Simulation summary

Calculations on Ti-doped monoclinic HfO2 (P21/c) with 12.5% of cation sites substituted (zero pressure, one Hf28Ti4O64 SQS) with HSE06 on r2SCAN+rVV10 geometries (remark: not checked against measurements) yield a theoretical band gap (counting any defect levels) of 4.60 eV.